First-principles data

According to r2SCAN, the calcium bismuth oxide Ca<sub>7</sub>Bi<sub>3</sub>O<sub>2</sub> (I4/mmm, No. 139) (+1.6% (001) biaxial strain) has a cell volume per atom of 25 Å3/atom.

According to HSEsol, CsMgIrCl6 (P312) (remark: doubtful) has an average electron effective mass of 4.39 m_0.